Simulation summary

With r²SCAN, we obtain for orthorhombic InCu5O4 (Pbcn, orthorhombic) a volume of 12 Å³/atom.
Calculations on triclinic CrHo2O2S4 (P-1, triclinic) with r²SCAN+rVV10 yield a density of 5.53 g/cm³ and an energy above competing phases of 81 meV/atom.
With r²SCAN, we obtain for rhombohedral AlBe2LiO4 (R3m, rhombohedral) a bulk modulus of 182 GPa.
Calculations on IrCuSi2 (Pmn21) with r²SCAN yield a net moment of 0.0 μB/atom.
With r²SCAN, we obtain for monoclinic RuTi2Si (Cm, monoclinic) a volume of 15 Å³/atom.
Calculations on the (101) surface of Fr3RbPt2BiSb3 (Pm) with r²SCAN+rVV10 (remark: may be polar) yield a surface energy of 0.3 J/m2.
Calculations on orthorhombic Zn3Mn3C (Pbcm, orthorhombic) with PBEsol yield a bulk modulus of 149 GPa.
With r²SCAN, we obtain for monoclinic Ag2LaBa2 (P2_1/m, monoclinic) a density of 5.71 g/cm³, an energy above competing phases of 5 meV/atom, a cohesive energy of 2.96 eV/atom and a states at Fermi level of 0.74 per eV per atom.
Calculations on trigonal TcFe2O5 (P-3c1, trigonal) with r²SCAN+U yield an energy of formation of -1.7 eV/atom.
With r²SCAN+rVV10, we obtain for tetragonal nickel polonide (P4/nmm, tetragonal) a volume of 22 Å³/atom.
With r²SCAN+rVV10, we obtain for Ga3SbTe3 (R3m) a computed band gap of 0.5 eV.
With PBEsol+DMFT at 600 K, paramagnetic, we obtain for VO (Pmmn) (double counting: following, kelvin: 600) a paramagnet's gap by DMFT of 2.3 eV, a paramagnet's largest lasting local moment along one axis by DMFT of 2.90 μB and a largest instantaneous local moment along one axis by DMFT of 2.94 μB.
With r²SCAN, we obtain for cubic Mn3W3C (Fd-3m, cubic) a largest atomic moment of 2.90 μB, a magnetisation of 0.40 T and a size of the spin polarisation at Fermi level of 10 %.
Calculations on monoclinic FeCs3I3Br2F (Pc, monoclinic) with r²SCAN+U yield a largest atomic moment of 3.69 μB, a magnetisation of 0.00 T and a lead of parallel spins over the best other order of -9.7 meV per magnetic atom.
Calculations on Sc2Sn3N4 (R3m) with r²SCAN+rVV10 yield an energy of formation of -0.9 eV/atom.
Calculations on tetragonal NiV2H6 (I4/mmm, tetragonal) with PBEsol yield a shear modulus of 56 GPa and a Young's modulus of 153 GPa.
Calculations on Ba4Os3O12 (R-3m) with r²SCAN yield a volume of 14 Å³/atom.
Calculations on Cs23Ti12O35 (Cm) with r²SCAN+U (remark: the magnetic order is undecided) yield a net moment of 0.0 μB/atom.
With r²SCAN+rVV10, we obtain for tetragonal BiRhCo (I-4m2, tetragonal) a shear modulus of 19 GPa and a Young's modulus of 54 GPa.
With HSE06, we obtain for monoclinic germanium oxide (P2_1/c, monoclinic) a computed band gap of 4.1 eV. Experimentally, GeO2 (rutile, P42/mnm) has a band gap of 4.68 eV.
Calculations on monoclinic Zn2Ca3O5 (P2_1/m, monoclinic) with r²SCAN yield an energy of formation of -2.5 eV/atom.
With r²SCAN+rVV10, we obtain for trigonal GeSe3S (P3_1, trigonal) an energy of formation of -0.2 eV/atom.
Calculations on NbAsS5 (C2/m) with r²SCAN+rVV10 yield an energy of formation of -0.5 eV/atom.
With r²SCAN+U, we obtain for orthorhombic Mn2CoZn2LiO8 (Cmc2_1, orthorhombic) a bulk modulus of 176 GPa.
Calculations on CrZrSe3F (P3m1) with r²SCAN+rVV10 yield a density of 5.59 g/cm³, an energy above competing phases of 164 meV/atom and a cohesive energy of 4.74 eV/atom.
Calculations on orthorhombic WZnO3 (Fddd, orthorhombic) with HSE06 yield a computed least direct gap of 1.68 eV, a density of 8.46 g/cm³ and an energy above competing phases of 95 meV/atom.
With r²SCAN+rVV10, we obtain for triclinic Ti4Te5 (P1, triclinic) a largest atomic moment of 1.19 μB, a magnetisation of 0.00 T and a lead of parallel spins over the best other order of -32 meV per magnetic atom.
With r²SCAN+DMFT at 600 K with a fixed double counting, paramagnetic, we obtain for orthorhombic VTe3 (Cmcm, orthorhombic) a paramagnet's gap by DMFT of 0.0 eV, a mass enhancement by DMFT of 1.23, an electronic heat capacity coefficient γ by DMFT, per formula unit of 6.2 mJ/(mol K²), a largest instantaneous local moment along one axis by DMFT of 1.90 μB and a paramagnet's largest lasting local moment along one axis by DMFT of 0.26 μB.
Calculations on tetragonal BeMn4Cs2P4 (P-4m2, tetragonal) with r²SCAN+rVV10 yield a density of 3.70 g/cm³, an energy above competing phases of 123 meV/atom, a cohesive energy of 3.57 eV/atom and a states at Fermi level of 0.22 per eV per atom.
Calculations on HfCrSn2 (Pmma) with r²SCAN yield a density of 9.51 g/cm³, an energy above competing phases of 80 meV/atom, a cohesive energy of 4.21 eV/atom and a states at Fermi level of 0.31 per eV per atom.
Calculations on tetragonal Pd5CoNb2 (P-4m2, tetragonal) with r²SCAN yield an energy of formation of -0.3 eV/atom.
Calculations on monoclinic Ni5CoSi4 (P2_1/m, monoclinic) with r²SCAN yield a volume of 12 Å³/atom.